[DD-r2SCAN] α-BeO, lithium–hydrogen complex (Li_Be–H_i), in its lowest form at each charge (remark: the pair may not be bound; not checked against measurements): lowest of the three principal elastic dipole components, charge -2, Fermi level pinned to the VBM (positive = lattice dilation) = 10.4 eV, P2 (principal elastic dipole components ordered P1 ≤ P2 ≤ P3, positive = expansive), q = -2, EF = E_VBM = 22.2 eV, largest elastic dipole eigenvalue at charge -2, Fermi energy at the valence-band maximum (positive if the lattice expands) = 23.2 eV
[ωB97M-V/SMD//B3LYP-D4] the aqueous cleavage of the Si-O bond of SiF3-OSiH3 (a cluster model of SiO2) by HF2⁻, 2 further explicit waters, etchant at 1 mol/L, associative path (remark: this method missed its lab check; no saddle was found, so a constrained structure stands in for it): electronic energy of the first transition state (Si-F bond formation) relative to the separated reactants = -24.9 kJ/mol
[ωB97M-V/C-PCM//B3LYP-D4] Si-O bond-breaking step in wet etching of a silylated oxide or low-k film by aqueous HF2⁻ (cluster model Si(C2H5)(CH3)2-OSiH3), 3 further explicit waters, etchant at 1 mol/L, associative path (remark: this method missed its lab check): free energy of the pre-reaction complex with respect to the isolated reactants at 25 °C = 32.0 kJ/mol, Gibbs energy of activation Δ‡G for TS1 measured from the isolated reactants (formation of the Si-F bond, 25 °C) = 93.7 kJ/mol, ΔGIM relative to the sum of the isolated reactants (adduct intermediate, T = 25 °C) = 84.3 kJ/mol, ΔG‡ of the second TS (Si–O scission with H transfer, 25 °C) measured from the separated reactants = 87.8 kJ/mol, relative free energy of the product complex (PC) at 25 °C, with the sum of the isolated reactants set to zero = 39.3 kJ/mol
[optB86b-vdW on r2SCAN geometries] rhodium silicide RhSi (space group Pnma, No. 62), niobium dopant on a silicon site (remark: not checked against measurements): defect formation energy of dissolved Nb, chemical potentials fixed by bulk Nb and bulk Si = 2.28 eV
[ωB97X-D3(BJ)] gaseous Nb(NH2NH)(CO)4: net dipole moment = 5.88 D
[HSE06 ΔSCF on r2SCAN geometries] beta-Si3N4 (space group P63/m), C on Si's site next to Ti on Si's site, charge 0, atom: C with 4 N at 1.47 to 1.55 Å, part of the defect (remark: such values missed their lab check): C 1s binding energy minus that of carbon substituting for silicon in charge state 0 = -0.15 eV
[optB86b-vdW on r2SCAN geometries] zirconium carbide ZrC (space group Fm-3m, No. 225), interstitial tantalum atom (remark: not checked against measurements): dissolution energy of Ta, referenced to bulk Ta = 8.54 eV
[DFT (r2SCAN)] bixbyite In2O3 (space group Ia-3), As on O's site, net spin 0 μB at charge +5 and 1 μB at charge +4, in a metastable form at charge +5 (remark: it has rearranged away from the named sites; one charge is never the lowest (negative U); an unsure charge correction; one vibration describes it poorly; such values missed their lab check): Huang–Rhys factor on the q = +5 potential energy surface, starting from the q = +4 structure = 33, effective vibrational energy ħΩ of the charge +5 state along the +5/+4 configuration coordinate = 36 meV, effective vibrational energy ħΩ of the charge +4 state along the +5/+4 configuration coordinate = 29 meV
[DFT (r2SCAN)] molybdenum silicide Mo3Si (space group Pm-3n, No. 223), diffusion of interstitial copper: net Bader charge of the Cu atom in the transition state = -1.01 e, transition-state copper magnetic moment = 0 Bohr magnetons, defect relaxation volume in the saddle-point configuration = 19.0 Å^3, d_min(Cu-Si) at the TS = 1.96 Å, d_min(Cu-Mo) at the TS = 2.24 Å
[ωB97M-V//r2SCAN+rVV10] SiHCl3 adsorbed on bare rutile TiO2(110), coverage 0.87 per nm², intact (remark: not checked against measurements; depends on the slab's thickness; at best metastable, as a reacted form is lower in r2SCAN+rVV10): adsorption energy, defined as E(adsorbate/surface) − E(surface) − E(free adsorbate) = -0.89 eV
[LAK on r2SCAN geometries] amorphous indium zinc oxide with an atomic In:Zn ratio of 1:2, In atom (bonded to 6 O; 3.90 Å from the defect) at interstitial H (charge -1; as H on metal; nearest metals Zn at 1.6 Å, In at 1.9 Å, Zn at 2.1 Å, Zn at 2.6 Å and Zn at 3.2 Å) (remark: such values missed their lab check, which had only other elements; a learned potential made the glass; usually not the lowest form at this charge): ¹¹⁵In C_Q = 165 MHz
[harmonic transition-state theory on r2SCAN+rVV10//rev-vdW-DF2] CH3OH* → CH2OH* + H* on Ru(0001) with 1.9 chd per nm², 1.59 nm² cell, chd: 1,3-cyclohexadiene (remark: the same calculation in rev-vdW-DF2 missed its lab check on clean surfaces' barriers; any barrier to entering the layer is left out): log10 γ (reaction probability per gas-phase collision with the surface, no blocking by the layer, 300 °C) = -4.7
[rev-vdW-DF2] bond cleavage in Si2Cl6* giving SiCl2SiCl3* + Cl* on Si-terminated C54-TiSi2(111) after preadsorption of 13.2 F atoms nm⁻², 1.36 nm² cell (remark: the layer has a lower arrangement that the search missed; the surface itself rearranges; counts from the reactant's rearranged layer; the top may be too high, as its layer is in a higher form than the reactant's; the search may have missed a lower arrangement of the layer; may include a further rebuilding of the surface; the layer is metastable; the barrier may be too low, as DFT didn't follow the whole path): breaking Si-Cl bond distance at the TS = 3.17 Å, imaginary frequency of the transition state (magnitude, rigid slab) = 24 cm-1, Q_ads^TS (Bader, net) = -0.44 e, ZPE(TS) − ZPE(reactant state) = -0.03 eV
[rev-vdW-DF2 on r2SCAN+rVV10 geometries] bond-switching model of amorphous SiO2 at normal density, reaction Si-O + HCl → Si-Cl + H-O of one molecule with one Si-O bond, at one 1.61 Å bond picked as typical, with the attacked Si bonded to 4 O, and the leaving O to 2 Si at an angle of 146° to the bond (remark: the same calculation in r2SCAN+rVV10 missed its lab check on reaction energies; the glass is a bond-switching model; the attacked bond doesn't fully break): ΔE_rxn (vs. free molecule + empty glass, negative = favourable) = 1.22 eV
[RPBE//rev-vdW-DF2] TiI4* + Si* → SiI* + TiI3* on Ti5Si3(0001) (mixed Si/Ti termination) (remark: this method puts whole depositions too far uphill; the program warned about an electronic state): reaction energy relative to isolated adsorbed species, without coadsorbate interactions = -1.14 eV
[RPBE ΔSCF on r2SCAN+rVV10 geometries] pristine Ir(111), Nb atom (bonded to 5 Cl, and to 3 Ir of the surface) of intact adsorbed NbCl5, coverage 0.98 per nm² (remark: not checked against measurements; less sure for a transition metal in a compound): EB(Nb 3d5/2) + Φ(adsorbate-free surface) − EB(Nb 3d5/2 of Nb bonded to 5 Cl in gas-phase NbCl5) = -4.23 eV